Simulation summary

Zn4SiGe3O12 [R3] / hybrid DFT (HSE06) / E_mix (ref. ZnGeO3 and ZnSiO3, both R3c): 5.752 meV/atom